r²SCAN run on CuLa2 [Cmcm] finished: total magnetic moment per atom = 0.13 μB per atom
r²SCAN run on Au11Pt4K3 [P6/mmm] finished: enthalpy of formation = -0.15 eV per atom
phonons alone in r2SCAN, at 300 K run on InLaLi2 [Fm-3m] finished: mean free path of conduction electrons at room temperature with the r2SCAN meta-GGA = 7.4 nm
GGA-PBEsol run on RbHClF [Cm] finished: maximum longitudinal piezoelectric stress coefficient = 0.19 C m⁻², hydrostatic charge constant (d_h) = 5.6 pC/N, max. k_t² = 3.2 %, max. clamped-film piezoelectric constant e31,f = 0.20 C m⁻², max. harvester FoM e31,f²/ε = 0.9 GPa
GGA-PBEsol run on Al2PtLi [Fm-3m], wavelength: 800, thickness: 10 finished: a* = 43, b* = -21, CIELAB chroma C*_ab = 48, flat-surface absorptance averaged over the solar spectrum = 34 %, light transmittance τ_v of a layer of thickness 10 nm under daylight illumination = 77 %, spectral bandwidth of optical hyperbolicity = 0.00 eV
r2SCAN, for the best-conducting or the mean polarisation run on Ta2Nb3 [Fmmm] finished: energy of the lowest-lying plasmon mode for the most conducting or the mean polarization = 13.70 eV
r²SCAN run on AlZr5Sb3 [P63/mcm] finished: theoretical density = 7.37 g/cm3, formation energy with respect to competing phases = -17 meV/atom, atomisation energy per atom = 5.21 eV per atom, N(E_F) = 0.46 per eV per atom
r²SCAN run on KBe2Zn2P3 [R-3m] finished: enthalpy of formation = -0.39 eV per atom
r2SCAN+rVV10 run on BaAg2Se2 [P-3m1] finished: calculated min. direct gap = 1.08 eV
r2SCAN+rVV10 run on SnO(SeO4) [C2/c] finished: enthalpy of formation = -1.11 eV per atom
HSE run on Na2CdZnP2 [Pmmn] finished: calculated E_gap = 1.26 eV
HSE06, changed by as much as spin-orbit coupling changes PBE's run on AgNaAs2S4 [P1], gap: HSE06, wavelength: 589, thickness: 500 finished: calculated E_gap with SO coupling = 1.85 eV
r2SCAN+U run on Mo7La7O30 [R-3] finished: volume = 13.2 Å^3/atom
HSE run on β-GaS [P63/mmc] finished: calculated min. direct gap = 3.10 eV, theoretical density = 3.49 g/cm3, formation energy with respect to competing phases = -94 meV/atom [measured: smallest direct gap 3.05 eV (hexagonal), density 3.75 g/cm³ (hexagonal)]
r²SCAN run on CdC2O4 [P21/c] (remark: without LO-TO splitting) finished: maximum zone-center phonon frequency (no LO-TO splitting) = 1627 cm^-1
linear response in PBEsol run on Sn2LiSe3 [Immm] finished: total EPC strength = 1.02
r2SCAN+rVV10 run on Th2KSe4S2 [Immm] finished: volume = 27.3 Å^3/atom
GW (G0W0 from r2SCAN) run on BeCsI3 [Immm], start: r²SCAN finished: calculated E_gap = 6.37 eV
r²SCAN run on LiYbCu2P2 [P-3m1] finished: enthalpy of formation = -0.83 eV per atom
time-dependent LDA run on L12 Rh3V finished: energy loss at the strongest EEL peak by time-dependent density functional theory = 29.9 eV
HSE run on PdCs2Cl2F4 [I4/mmm] finished: calculated min. direct gap = 2.95 eV
r²SCAN run on LiB5CH5 [P-1] finished: theoretical density = 1.05 g/cm3, formation energy with respect to competing phases = 156 meV/atom, atomisation energy per atom = 4.49 eV per atom
GW (G0W0 from r2SCAN) run on LaTlSe2 [R-3m], start: r²SCAN finished: calculated E_gap = 2.41 eV
r2SCAN+rVV10 run on CsSbO2 [Pma2] finished: enthalpy of formation = -1.64 eV per atom
r2SCAN+rVV10 run on CrSI [F-43m] finished: volume = 25.6 Å^3/atom
r²SCAN run on IrFeB4 [Pmm2] finished: volume = 8.6 Å^3/atom
r²SCAN run on CeMgNi3Cu [R3m] finished: volume = 14.4 Å^3/atom
r²SCAN run on In3Cd2Sc [P-3m1] finished: volume = 22.5 Å^3/atom
optB86b-vdW run on copper(I) dicyanamide [Cmcm] finished: theoretical density = 2.68 g/cm3, formation energy with respect to competing phases = 346 meV/atom
GGA-PBEsol run on BePd2YSi [I4mm] finished: ρ(300 K) = 27.4 μΩ cm
r²SCAN run on CaBaGe [Pnma] (remark: without LO-TO splitting) finished: maximum zone-center phonon frequency (no LO-TO splitting) = 181 cm^-1
HSE run on silver perrhenate [I41/a] finished: calculated min. direct gap = 3.73 eV